Computed values

| Formula | Space group | Method | Result |
|---|---|---|---|
| SrCaFe₂As₂F₂ | P4mm | DFT (r2SCAN) | bulk over shear modulus 1.70; longitudinal sound speed 4.91 km/s; transverse sound speed 2.82 km/s; mean sound speed 3.13 km/s; Debye temperature 360 K; minimum lattice thermal conductivity 0.87 W/(m K) |
| LuH₂Br | R3̄m | DFT (r2SCAN) | r2SCAN gap without the coupling 1.82 eV |
| SrFeSbO₅ | C2/c | r2SCAN+U shifted to the HSE06 gap | refractive index at long wavelengths 1.89; electronic permittivity 3.58; refractive index at 589 nm 1.94; birefringence at long wavelengths 0.074; birefringence at 589 nm 0.083; Abbe number 27 |
| Rb₃Mg₂NpS₆ | C2/m | r2SCAN+rVV10 | volume 24.8 Å³ per atom |
| Y₃Sc₂Sn₃ | P6₃/mcm | DFT (r2SCAN) | states at Fermi level with spin-orbit coupling 0.49 per eV per atom |
| YAuGa | Pnma | DFT (r2SCAN) | states at the Fermi level per eV per atom of its element (Y 4d) 0.59; states at the Fermi level per eV per atom of its element (Au 5d) 0.081; states at the Fermi level per eV per atom of its element (Ga 4s) 0.018; states at the Fermi level per eV per atom of its element (Ga 4p) 0.38 |
| BaCuSb₂Te₄ | Cmcm | r2SCAN+rVV10 | mean Bader charge (Ba) 1.41 e; mean Bader charge (Cu) 0.18 e; mean Bader charge (Sb) 0.53 e; mean Bader charge (Te) -0.66 e |
| ScTiSi | P6̄2m | DFT (r2SCAN) | unscreened plasma energy of free electrons 1.96 eV; lowest plasmon 16.46 eV; sunlight absorbed by an opaque piece 48 %; daylight through a 10 nm film 27 %; width of hyperbolic range 0.00 eV; mean interband ε2 from 800 to 2500 nm 31 |